According to r2SCAN meta-GGA, V8Cr4CoNi3 [No. 65] has an energy of formation of -0.08 eV/atom.
According to r2SCAN+U, Mn(SO4)F [C2/c] has a volume of 11.8 Å³/atom.
According to r2SCAN meta-GGA, InNb3O6 [No. 71] has an energy of formation of -2.39 eV/atom.
At the r2SCAN meta-GGA level, the (321) surface of Ti5Ni8Al3 [Pm-3m] (no spin) shows a surface energy of 2.10 J/m2.
At the PET-MAD, harmonic, on a structure that the potential relaxed and DFT didn't level, Zr5Al3C2 [No. 63] shows a lowest optical phonon at Γ (negative if imaginary) by a learned potential of 46 cm⁻¹, a highest phonon at Γ without the LO shift by a learned potential of 563 cm⁻¹, a lowest phonon among the waves that double the cell (negative if imaginary) by a learned potential of -22 cm⁻¹, a most imaginary phonon (negative, or 0 if there is none) by a learned potential of -22 cm⁻¹ and a top of the phonon spectrum by a learned potential of 617 cm⁻¹.
According to r2SCAN+rVV10, Ti4Te5 [No. 139] (remark: the magnetic order is undecided) has a largest atomic moment of 0.07 μB, a magnetisation of 0.00 T, a size of the spin polarisation at Fermi level of 0.00 % and a lead of parallel spins over the best other order of 0.0 meV per magnetic atom.
According to r2SCAN+rVV10, NaLiHgGe [No. 11] has a volume of 22.1 Å³/atom.
According to r2SCAN+rVV10, Rh2Si2Se [No. 60] has an energy of formation of -0.42 eV/atom.
According to r2SCAN+rVV10, Cs7Pb7O9(BO3) [No. 146] has a bulk modulus of 22 GPa.
According to r2SCAN+rVV10, Ir2VO7 [No. 14] has a volume of 10.4 Å³/atom.
According to r2SCAN meta-GGA, CoPd3Se4 [No. 84] has a density of 7.39 g/cm³, an energy above competing phases of 82 meV/atom and a cohesive energy of 3.68 eV/atom.
According to r2SCAN meta-GGA, FeScGaAlN4 [No. 7] has a volume of 11.8 Å³/atom.
At the PBEsol+DMFT at 600 K with a fixed double counting, paramagnetic level, YVNi [P-4m2] (double counting: fixed, bands: pbesol, kelvin: 600) shows a paramagnet's gap by DMFT of 0.0 eV, a mass enhancement by DMFT of 1.40, an electronic heat capacity coefficient γ by DMFT, per formula unit of 14.7 mJ/(mol K²), a paramagnet's largest lasting local moment along one axis by DMFT of 0.70 μB and a largest instantaneous local moment along one axis by DMFT of 2.12 μB.
At the r2SCAN meta-GGA level, a (112) slab of Sm5Fe2Ga [No. 140] (remark: perhaps lowered by a distortion) shows a surface energy of 1.03 J/m2.
At the r2SCAN meta-GGA level, Sr4CaSi2 [No. 12] (remark: the magnetic order is undecided) shows a net moment of 0.02 μB/atom.
At the r2SCAN+rVV10 level, Bi2SnSe4 [R-3m] shows a density of 7.11 g/cm³, an energy above competing phases of 10 meV/atom and a cohesive energy of 3.21 eV/atom.
According to r2SCAN meta-GGA, Zr3TaTc4C4 [Pma2] has a density of 9.37 g/cm³, an energy above competing phases of 63 meV/atom, a cohesive energy of 7.29 eV/atom and a states at Fermi level of 0.38 per eV per atom.
At the diffusion Monte Carlo on cohesion (with LDA's fixed nodes) level, CaBe5P4 [P21/c] shows a cohesive energy by diffusion Monte Carlo of 3.73 eV per atom.
At the derived from r2SCAN and from the RPA on the volume (on r2SCAN's orbitals) level, AgBI4 [No. 82] shows a shrinkage by the RPA of 5.1 %.
According to r2SCAN meta-GGA, Na2LiNb2O6 [No. 12] has a largest atomic moment of 0.19 μB, a magnetisation of 0.00 T and a lead of parallel spins over the best other order of -1.4 meV per magnetic atom.
At the r2SCAN meta-GGA level, the (10-19) surface of V9Os3Ir2B22 [P-6m2] shows a surface energy of 2.63 J/m2.
According to HSE06 hybrid DFT, Y2Zr4O11 [No. 9] has a theoretical band gap of 5.79 eV.
At the PBEsol+DMFT at 600 K, paramagnetic level, CaVSiO4F [C2/c] (double counting: following, bands: pbesol, kelvin: 600) shows a paramagnet's largest lasting local moment along one axis by DMFT of 1.98 μB and a largest instantaneous local moment along one axis by DMFT of 2.14 μB.
According to derived from diffusion Monte Carlo on cohesion (with LDA's fixed nodes) and from the RPA on formation and cohesion (on r2SCAN's orbitals), chalcopyrite BeSiN2 has a shortfall of the RPA's cohesive energy of 0.21 eV per atom.